DFT results

compound  space group  case  experimental value  functional  result
Sr2TiSnO6  I4/m  -  -  r2SCAN  lattice parameter a 5.608 Å; c 8.040 Å; density 5.750 g/cm3; mean nearest-neighbor separation 2.103 Å; minimum nearest-neighbour distance 1.961 Å
Ga4SeS3  P3m1  Ge substituting for Ga (site 2 of 4), 1 in 16  -  PBE+D3(BJ)  lattice parameter a 3.667 Å; c 15.57 Å; ⟨d⟩ from the doped site to its 4 NNs 2.461 Å; volume change per atom 0.662 %
tetragonal Pb₂Pd  I4/mcm, no. 140  -  a = 6.849, c = 5.833 Å (CuAl2 type, X-ray diffraction)  r2SCAN  lattice parameter a 6.939 Å; c 5.907 Å; density 12.16 g/cm3; mean nearest-neighbor separation 2.976 Å; average distance from Pd to its 10 nearest neighbors 2.981 Å
tetragonal Cu₄KS₃  P4/mmm, no. 123  Se-for-S substitution (8-fold site), 1 in 12  -  PBEsol  lattice parameter a 3.809 Å; c 9.228 Å; ⟨d⟩ from the doped site to its 8 NNs 2.516 Å; volume change per atom 1.011 %
trigonal MoSeTe  P-3m1, no. 164  -  -  rev-vdW-DF2  lattice parameter a 3.419 Å; c 13.56 Å
hexagonal InNiTh  P-62m, no. 189  -  a = 7.367 Å (Fe2P type, along a)  r2SCAN  lattice parameter a 7.320 Å; c 4.154 Å; density 10.48 g/cm3; mean nearest-neighbor separation 2.851 Å; minimum nearest-neighbour distance 2.732 Å
trigonal CN₃Ta₂W₂  P3m1, no. 156  -  -  PBEsol  lattice parameter a 2.911 Å; c 11.38 Å; density 15.59 g/cm3; mean nearest-neighbor separation 2.181 Å; minimum nearest-neighbour distance 2.153 Å
tetragonal HLi  I4/mmm, no. 139  Mg-for-Li substitution, under -1% of biaxial strain in the (001) plane, 1 in 27  -  PBEsol  lattice parameter a 2.787 Å; c 4.128 Å; ⟨d⟩ from the doped site to its 6 NNs 1.966 Å; volume change per atom 2.542 %
AuBr  -  S-for-Br substitution in a sheet, 1 in 18  -  PBEsol  lattice parameter a 5.849 Å; length of lattice vector b 5.764 Å; thickness between the outermost atoms 4.168 Å; ⟨d⟩ from the doped site to its 2 NNs 2.260 Å; relative variation of the area per atom -0.157 %
AlNZr₂ MAX phase  -  O-for-N substitution, 12.5% O  -  PBE  lattice parameter a 3.250 Å; c 14.40 Å; ⟨d⟩ from the doped site to its 6 NNs 2.302 Å; volume change per atom -0.152 %
Ga₄SSe₃  -  Ge-for-Ga substitution (site 4 of 4) in a sheet, 1 in 16  -  PBEsol  lattice parameter a 3.728 Å; length of lattice vector b 6.459 Å; thickness between the outermost atoms 4.871 Å; ⟨d⟩ from the doped site to its 4 NNs 2.523 Å; relative variation of the area per atom 0.879 %
trigonal Ge₂SbScTe₅  P3m1, no. 156  Ga-for-Ge substitution (site 2 of 2), 1 in 8  -  rev-vdW-DF2  lattice parameter a 4.202 Å; c 17.11 Å; ⟨d⟩ from the doped site to its 6 NNs 3.023 Å; volume change per atom -0.283 %
tetragonal OSn  -  -  a = 3.799, c = 4.841 Å (tetragonal, PbO type, X-ray powder diffraction)  PBE+D3(BJ)  lattice parameter a 3.838 Å; c 4.747 Å
tetragonal HfO₈TiZr₂  I-42m, no. 121  -  -  PBEsol  lattice parameter a 5.014 Å; c 10.34 Å
orthorhombic CN₂Nb₂W  Amm2, no. 38  Ta-for-Nb substitution (next to 2 C and 4 N), 1 in 10  -  PBEsol  lattice parameter a 2.849 Å; length of lattice vector b 2.935 Å; c 15.21 Å; ⟨d⟩ from the doped site to its 6 NNs 2.215 Å; volume change per atom -0.010 %
rhombohedral Co₃InPbS₂  R-3m, no. 166  Zn-for-In substitution, 1 in 4  -  PBEsol  lattice parameter a 5.281 Å; c 13.38 Å; ⟨d⟩ from the doped site to its 6 NNs 2.679 Å; volume change per atom -1.174 %
PdTeSe  P3m1  I substituting for Te, 16.7% I  -  PBEsol  lattice parameter a 3.914 Å; c 4.889 Å; ⟨d⟩ from the doped site to its 3 NNs 2.708 Å; volume change per atom 1.175 %
rhombohedral AlGa₃Sb₄  R3m, no. 160  Si-for-Ga substitution (site 3 of 3), 16.7% Si  -  PBEsol  lattice parameter a 4.372 Å; c 41.80 Å; ⟨d⟩ from the doped site to its 4 NNs 2.612 Å; volume change per atom 0.289 %
VPBr  P63mc  -  -  PBE+D3(BJ)  lattice parameter a 3.275 Å; c 11.73 Å; density 4.935 g/cm3; mean nearest-neighbor separation 2.418 Å; mean interlayer d-spacing 5.863 Å
rhombohedral Al₂AsIn₂P₃  R3m, no. 160  Sn-for-Al substitution (next to 3 As and 1 P), 1 in 8  -  PBE  lattice parameter a 4.117 Å; c 40.38 Å; ⟨d⟩ from the doped site to its 4 NNs 2.644 Å; volume change per atom 2.167 %
bcc Rb  -  substitutional Ba, 1 in 32  -  PBE  lattice parameter a 5.645 Å; ⟨d⟩ from the doped site to its 8 NNs 4.872 Å; volume change per atom -0.984 %
monoclinic Mo₂S₄Ti  C2/m, no. 12  -  -  r2SCAN  lattice parameter a 13.12 Å; length of lattice vector b 3.203 Å; c 6.000 Å; density 5.282 g/cm3; mean nearest-neighbor separation 2.406 Å; β angle of the conventional unit cell 113.4 degrees
trigonal CdHgS₂  P3m1, no. 156  -  -  PBE  lattice parameter a 4.224 Å; c 6.876 Å
orthorhombic Ag₂S₃Ta₂Te₃  Amm2, no. 38  As-for-S substitution (3-fold site), 11.1% As  -  PBE  lattice parameter a 8.429 Å; length of lattice vector b 3.555 Å; c 15.07 Å; ⟨d⟩ from the doped site to its 2 NNs 2.714 Å; volume change per atom 0.216 %